Calculated properties

We ran LC-ωPBE-D3(BJ)/SMD//B3LYP-D4 on the aqueous cleavage of the Si-F bond of Si(OSiH3)3-F (a cluster model of fluorinated SiO2) by OH⁻ (associative pathway, 3 additional explicit waters, etchant concentration 1 mol/L) (remark: this method missed its lab check; rough, as its top isn't a saddle) and found that its ΔG‡(25 °C, largest rise from reactants or any earlier minimum) is 46.9 kJ mol⁻¹ and its decadic logarithm of the Eyring–Polanyi rate per bond in s⁻¹ at 25 °C with etchant at 1 mol dm⁻³ is 4.6. When gaseous PtI3⁺ (rearranged, cation of: platinum triiodide) is calculated with ωB97M-V//ωB97X-D3(BJ) (remark: a ground state's spin is unsure), the spin multiplicity of the ground state is 3. When an otherwise bare amorphous InGaZnO$_{4}$ slab carrying 7.7 adsorbed HCl per nm² (surface area of 1.16 nm² per cell) is calculated with r2SCAN+rVV10 (remark: a rebuilt layer, which a real surface needn't reach; one patch of a glass that a learned potential made), the mean Bader charge of lifted surface O bonded to 1 H from the added atoms, before modification is -1.25 e, the average Bader charge after modification on lifted surface O bonded to 1 added H is -1.24 e, the avg. O–Zn backbond length, pre-modification (only bonds left intact, raised surface O with 1 added H attached) is 1.895 angstrom and the mean intact O–Zn back-bond length after modification for a raised surface O atom bound to 1 added H is 1.931 angstrom. We ran r2SCAN+rVV10 on polar orthorhombic (Pca21) Hf0.5Zr0.5O2 with Y on 6.25% of the cation sites and compensating vacancies on 1.56% of the O sites ((001) film at +1% biaxial strain, one quasi-random Hf15Zr15Y2O63 cell) (remark: not checked against measurements) and found that its unit-cell dimension a is 5.315 angstrom, its unit-cell parameter b is 5.105 angstrom and its unit-cell parameter c is 5.061 angstrom. When adsorbed CH$_{2}$CHCH on Si-terminated TaSi$_{2}$(10-12) is calculated with rev-vdW-DF2 (remark: this method missed its lab check), the formation energy relative to CH$_{4}$(g) and H$_{2}$(g) is 2.38 eV. We ran PBEsol on rescaled r2SCAN geometries on (0001) cleavage through a layer of substitutional Be on Ru sites in Ru (#194) (Be coverage 3.95 atoms nm⁻² or 1 per 4 primitive 1×1 cells, no net cell charge, cleavage through a 2.13 Å interlayer gap) (remark: not checked against measurements) and found that its relaxed work of separation W$_{sep}$ (both surfaces combined) is 5.59 J/m2. When oxygen-site sulfur paired with hydrogen at an interstitial site in low quartz (O$_{2}$Si) (charge +1, atom: Si with 3 O at 1.59 to 1.60 Å and 1 S at 2.19 Å, 2.2 Å from the defect) is calculated with HSE06 ΔSCF on r2SCAN geometries (remark: such values missed their lab check; the frozen core may make Si's shifts 10 to 20% too large), the change in silicon 2p binding energy from its perfect-crystal value is 1.16 eV. When gaseous RuOF⁻ (quintet, anion of: fluorooxoruthenium) is calculated with r2SCAN-D4//ωB97X-D3(BJ) (remark: a ground state's spin is unsure), the E$_{el}$(S = 1) − E$_{el}$(S = 2) is 0.26 eV. We ran PBE0-D3(BJ)//ωB97X-D3(BJ) on the reactant complex of the gas-phase protolysis Rh(acac)(cod) + HCl → Rh(cod)Cl + Hacac (singlet; Hacac: acetylacetone (enol), acac: acetylacetonate, cod: 1,5-cyclooctadiene) (remark: not checked against measurements) and found that its enthalpy change from the free reactants at 298 K is -33.6 kJ mol⁻¹. We ran r2SCAN ΔSCF on hafnium-site silicon paired with an oxygen-site vacancy in m-HfO$_{2}$ (charge 0, on the O site with 3 Hf at 2.04 to 2.14 Å, atom: Si with 3 O at 1.70 to 1.82 Å, part of the defect) (remark: such values missed their lab check; the frozen core may make Si's shifts 10 to 20% too large) and found that its Si 2p core-level binding energy shift relative to substitutional Si on the Hf site in charge state 0 is -1.86 eV, its initial-state component of the Si 2p XPS chemical shift, referenced to silicon substituting for hafnium in the 0 charge state is -1.21 eV and its final-state contribution to the Si 2p core-level shift relative to Si on the Hf site in charge state 0 is -0.65 eV. When F on C's site next to P on Si's site in 4H-SiC (P63mc) (4H polytype, charge +2, on the C site with 4 Si at 1.89 Å and the Si site with 4 C at 1.89 to 1.90 Å, atom: C with 1 P at 1.87 Å and 3 Si at 1.90 to 1.91 Å, 1.9 Å from the defect) is calculated with r2SCAN ΔSCF (remark: such values missed their lab check), the ΔE$_{B}$(C 1s) relative to the same site in the perfect lattice is 1.26 eV, the C 1s binding energy minus its site-averaged value in the defect-free lattice is 1.29 eV, the initial-state component of the carbon 1s XPS chemical shift, referenced to the same crystallographic site in the defect-free host is 1.43 eV and the final-state term of the C 1s CLS (referenced to the equivalent site in the defect-free bulk) is -0.17 eV. When gaseous MoCpCl(CO)2⁺ (doublet, cation of: dicarbonylchloro(cyclopentadienyl)molybdenum) is calculated with ωB97X-D3(BJ), the Hirshfeld atomic charge of Mo is 0.52 e, the Hirshfeld (stockholder) charge of coordinated cyclopentadienyl is 0.35 e, the Hirshfeld atomic charge of Cl is -0.11 e, the Hirshfeld charge on each CO ligand is 0.12 e, the Hirshfeld N$_{α}$ − N$_{β}$ for the Mo atom is 0.66 and the Hirshfeld spin population of the cyclopentadienyl (Cp) group is 0.06. When an O atom (bonded to 3 In and 1 Zn; 3.84 Å from the defect) at an O vacancy (charge +2; the missing O was bonded to 4 In; nearest metals In at 2.1 Å, In at 2.4 Å, In at 2.6 Å, In at 2.6 Å and Zn at 3.4 Å) in In-Ga-Zn oxide (amorphous, 10:1:1 metal atomic ratio) is calculated with LAK on r2SCAN geometries (remark: such values missed their lab check; a learned potential made the glass), the oxygen-17 quadrupolar coupling C_Q is -2.69 MHz. When 2H-WS2 (P63/mmc) with P on 2.08% of the S sites (7.7×10²⁰ cm⁻³) (bulk layered crystal, periodic array of neutral dopants, at the undoped r2SCAN+rVV10 lattice, no spin-orbit coupling) is calculated with HSE06 on r2SCAN+rVV10 geometries (remark: this method missed its lab check), the computed shift in band-gap energy when the undoped host is given as many holes, balanced by a uniform negative background charge is -0.039 eV, the hole optical mass in the jellium-doped pure host at equal carrier density is 0.720 m_0 and the unscreened plasma energy of the undoped host at the same hole concentration with a jellium background is 1.21 eV. We ran HSE06 on r2SCAN geometries on a Zn atom (neighbours O at 1.87, 1.88 and 1.91 Å; nearest metal Zn at 2.89 Å; 2.07 Å from the defect) at an O vacancy (charge +1; the missing O was bonded to 1 Ga and 2 Zn; nearest metals Ga at 1.9 Å, Zn at 2.1 Å, Zn at 2.5 Å, Zn at 3.2 Å and Ga at 3.3 Å) in In-Ga-Zn oxide (amorphous, 1:1:2 metal atomic ratio) (remark: not checked against measurements; a learned potential made the glass; the isotropic part lacks core polarization; this form is never the stable one in HSE06) and found that its zinc-67 isotropic hyperfine constant is 26.4 MHz, its ⁶⁷Zn hyperfine coupling A$_{xx}$ (smallest-magnitude principal value) is 22.0 MHz, its principal value of A(⁶⁷Zn) with the second-largest magnitude is 22.9 MHz and its principal ⁶⁷Zn hyperfine coupling constant of largest magnitude is 34.2 MHz. We ran transition-state theory on rev-vdW-DF2//r2SCAN+rVV10 on MoO2Cl2 adsorbed on a full inhibitor layer of (dimethylamino)trimethylsilane (bound by SiMe3(NMe2) → SiC5H14N* + ½ H2; 2.0 per nm²) on clean Mo(110) (A = 1.54 nm² per cell) (remark: not checked against measurements; with estimated vibrations) and found that its Arrhenius activation energy for molecular desorption (400 °C) is 1.39 eV, its log10 of the rate coefficient for molecular desorption in s⁻¹ at 250 °C is 4.7, its log10 of the rate coefficient for molecular desorption in s⁻¹ at 400 °C is 7.8 and its log10 of the rate coefficient for molecular desorption in s⁻¹ at 550 °C is 9.6. When a stack of two antiparallel SnSe$_{2}$ monolayers slipping from the AbC AcB to the AbC BaC stacking sequence (under -4% biaxial strain, stacking listed bottom to top, anions in uppercase) is calculated with LDA (remark: the same calculation in r2SCAN+rVV10 missed its lab check), the shear soliton width (Frenkel-Kontorova model) is 3.34 nm. We ran r2SCAN-D4//ωB97X-D3(BJ) on the gas-phase dissociative ionization e⁻ + SiMe3(NC4H8) → SiMe3 + NC4H8⁺ (rearranged) + 2 e⁻ (ligand: pyrrolidino) (remark: not checked against measurements) and found that its E$_{th}$ (thermochemical, 0 K) is 9.06 eV. When a 5-atom In cluster on a free monolayer of MoS2, with one top S in 16 missing (lowest form found, unreacted with the surface) is calculated with r2SCAN+rVV10 (remark: this method missed its lab check; the flat form isn't level), the cohesive energy per atom of the adsorbed cluster, including its bonding to the surface, vs. free atoms (positive = bound) is 2.27 eV. We ran binary-encounter-Bethe (BEB) theory on Hartree-Fock orbitals with an ωB97M-V threshold on gaseous Ge(SH)3 (name: tris(sulfanyl)germanium) (remark: not checked against measurements) and found that its peak electron-impact TICS is 15.2 Å² and its electron energy E$_{max}$ at peak ionization cross section is 60 eV. When an isolated system of one neutral argon atom and one neutral scandium atom (lowest-energy state found, separate α and β spatial orbitals) is calculated with scalar-relativistic r2SCAN (remark: spin-contaminated, so the true ground state's may differ), the difference between the numbers of majority- and minority-spin electrons at 0.45 Å is 1, the difference between the numbers of majority- and minority-spin electrons at 2.2 Å is 1, the difference between the numbers of majority- and minority-spin electrons at 2.4 Å is 1, the difference between the numbers of majority- and minority-spin electrons at 2.6 Å is 1, the difference between the numbers of majority- and minority-spin electrons at 2.8 Å is 1 and the difference between the numbers of majority- and minority-spin electrons at 3 Å is 1. We ran r²SCAN on HfNi$_{3}$ (#194) (structure optimized with r2SCAN) and found that its ρ₀λ product along a (constant mean free path approximation) is 53.5 ×10⁻¹⁶ Ω m², its (ρ₀λ)_c, constant mean free path is 20.4 ×10⁻¹⁶ Ω m² and its resistivity-mean free path product ρλ in the constant-λ approximation (from the orientationally averaged conductivity) is 34.7 ×10⁻¹⁶ Ω m². When a C atom (bonded to 2 H, O and C) of intact adsorbed BuOH on amorphous Al$_{2}$O$_{3}$ with 7.2 OH groups/nm² (adsorbed at an areal density of 0.90/nm²) is calculated with r2SCAN ΔSCF on r2SCAN+rVV10 geometries (remark: not checked against measurements; one small patch, and a learned potential made the glass; the surface is metastable, as it has a lower form), the core-level C 1s binding-energy shift (relative to C bonded to 2 H, O and C in gaseous BuOH) is 0.32 eV, the initial-state part of the C 1s shift (relative to C bonded to 2 H, O and C in gaseous BuOH) is 1.26 eV and the final-state (screening) part of the C 1s shift (relative to C bonded to 2 H, O and C in gaseous BuOH) is -0.94 eV. When Ga-doped polar orthorhombic Hf$_{0.5}$Zr$_{0.5}$O$_{2}$ (Pca2₁) with Ga on 6.25% of cation sites and charge-compensating vacancies on 1.56% of O sites (film orientation (001), -3% biaxial strain, Hf$_{15}$Zr$_{15}$Ga$_{2}$O$_{63}$ simulation cell, one quasi-random structure) is calculated with LDA (remark: not checked against measurements), the computed E$_{gap}$ (counting any defect levels) is 3.71 eV.